Simulation summary

We ran DFT-r2SCAN on Hf4SiN2 [Cmcm] and found that its volume-normalized absorption cross section of a small nanosphere in water (400–700 nm) is 17 μm²/μm³ and its volume-normalized absorption cross section of a small nanosphere in water (700–1350 nm) is 5.2 μm²/μm³.
When As₄CoFe₃ [Pm] is calculated with DFT-r2SCAN, the compression modulus is 94 GPa.
We ran DFT-r2SCAN on C16 Zr2Ni [I4/mcm] and found that its calculated energy band gap is 0.00 eV. In experiments on Zr2Ni (I4/mcm), the band gap is 0 eV (a metal, no gap).
When iodide sodalite (Al₃INa₄O₁₂Si₃) is calculated with r2SCAN + spin-orbit coupling, the valence-band spin splitting is 0.00 meV and the spin splitting of the conduction band is 0.00 meV.
When CdCl₂H₂S [Cmc2₁] is calculated with r2SCAN+rVV10, the formation energy from the elements is -0.76 eV per atom.
We ran DFT-r2SCAN on Fe₂O₉PdSr₃ [P3̄m1] and found that its avg. spin mag. moment per Fe (own + induced) is 4.03 μ_B.
We ran DFT-r2SCAN on Ba2Mg6AgGa [R-3m] and found that its Ba 5d projected DOS at the Fermi level (states/eV per Ba atom) is 0.93, its Ag 4d projected DOS at the Fermi level (states/eV per Ag atom) is 0.026, its Ga 4s projected DOS at the Fermi level (states/eV per Ga atom) is 0.020 and its Ga 4p projected DOS at the Fermi level (states/eV per Ga atom) is 0.35.
We ran r2SCAN+rVV10 on GaInTe [P3m1] and found that its product of resistivity and electron mean free path along the least favourable axis is 20.3 ×10⁻¹⁶ Ω m².
We ran DFT-r2SCAN on As₄SeY₅ [Immm] and found that its CIE L* is 64, its CIE a* is -2, its b* coordinate in CIELAB colour space is -2 and its C* value in CIELAB color space is 3.
We ran DFT-r2SCAN on N₂S₃Tm₄ [C2/m] and found that its m_e* (DOS) is 2.1 m_0, its effective density of states for electrons at room temperature is 7.6e+19 per cm³, its energy difference between the first and second conduction bands is 1.12 eV, its hole effective mass m_p* is 0.71 m_0, its valence-band density-of-states effective mass is 1.0 m_0 and its N_V (300 K) is 2.7e+19 per cm³.
When O₃YZr [C2] is calculated with DFT-r2SCAN, the elastic constant C46 is 0.5 GPa.
We ran DFT-HSE06 on Sr2ScInTe5 [Cmc21] and found that its calculated energy band gap is 1.51 eV.
When SrMg2Ga4Al [R-3m] is calculated with DFT-r2SCAN, the electric field gradient V_zz at Sr is -1.75 ×10²¹ V/m², the EFG asymmetry (Sr) is 0.00, the abs(C_Q) for Sr is 12.9 MHz, the highest nuclear quadrupole resonance frequency of strontium is 2.16 MHz, the electric field gradient V_zz at Mg is 0.47 ×10²¹ V/m² and the EFG asymmetry (Mg) is 0.00.
When SrPd4SnP2 [P4/mmm] is calculated with DFT-r2SCAN, the compression modulus is 117 GPa.
When BaGeSn₃ [Cm] is calculated with DFT-r2SCAN, the Ge 4s PDOS per atom integrated over occupied states is 1.6, the band center ε_4s − E_F of occupied Ge states is -8.27 eV, the Ge 4p PDOS per atom integrated over occupied states is 2.8 and the band center ε_4p − E_F of occupied Ge states is -3.42 eV.
We ran r2SCAN shifted to the HSE06 gap on AgAsO₄Zn [I4̄] and found that its ordinary-ray index of refraction at a wavelength of 589 nm is 1.85 and its n (E ∥ c, λ = 589 nm) is 1.81.
We ran DFT-r2SCAN on B₆CHf₇N₂ [Cmmm] and found that its plasma frequency is 3.33 eV, its √⟨v_F²⟩ is 4.36 ×10⁵ m/s, its ρ·λ is 21.5 ×10⁻¹⁶ Ω m², its minimum plasma frequency is 1.84 eV, its plasma frequency along the direction where it is highest is 4.01 eV and its resistivity scaling figure of merit ρλ for the best axis is 15.7 ×10⁻¹⁶ Ω m².
We ran r2SCAN+rVV10 on ordered SnTe₀.₂₅Se₀.₇₅ [Pm] and found that its in-plane electron mass is 0.22 m_0, its m_e* (DOS) is 0.62 m_0, its effective density of states for electrons at room temperature is 1.2e+19 per cm³, its energy difference between the first and second conduction bands is 0.18 eV, its hole effective mass m_p* is 0.48 m_0 and its hole mass m_h along the layers is 0.33 m_0.
We ran r2SCAN+U on Bi₂CuFeO₆ [R3] and found that its conduction-band effective mass is 0.90 m_0.
We ran r2SCAN shifted to the HSE06 gap on Cs2Hg(CO3)2 [C2/m] and found that its zero-frequency electronic refractive index is 1.68, its high-frequency dielectric constant is 2.83, its optical constant n at 589 nm is 1.71, its long-wavelength Δn is 0.170, its double refraction for 589 nm light is 0.200 and its photon energy hν at the 1 per micron onset of direct absorption is 3.26 eV.
When Al₅Ni₂TaTi₂ [P4/mbm] is calculated with DFT-r2SCAN, the Al 3p PDOS per atom integrated over occupied states is 2.4 and the band center ε_3p − E_F of occupied Al states is -3.93 eV.
When Au₂InMg₈ [Imm2] is calculated with DFT-r2SCAN, the spectral extent of optical hyperbolicity is 0.00 eV and the average interband contribution to Im(ε) in the 800–2500 nm range is 43.
We ran DFT-r2SCAN on AuGeInSe₃ [Cmcm] and found that its ρ is 7.12 g/cc.
We ran r2SCAN+rVV10 on Pd₅SnTe₂ [I4/mmm] and found that its formation energy from the elements is -0.45 eV per atom.